| compound | space group | case | method | ionization energy [eV] |
|---|---|---|---|---|
| boron phosphide | - | silicon substitutional on boron (Si(B)) in a sheet, 1 of 16 replaced | DFT-PBE | 4.90 |
| trigonal InBPSb | P3m1 | (11-20) surface, 7.9 Å thick | HSE06@PBE | 4.98 |